Computed values

At the PBEsol on rescaled r2SCAN geometries level, interstitial fluorine (Fᵢ) in Ta₂AlC (space group P6₃/mmc, no. 194) (in equilibrium with HF and H₂ at 1 bar each, compound phases excluded) (remark: not checked against measurements) shows a log10 of the solubility in F atoms per host atom (100 °C) of -12.5, a log10 of the solubility in F atoms per host atom (400 °C) of -9.1 and a log10 of the solubility in F atoms per host atom (800 °C) of -7.3.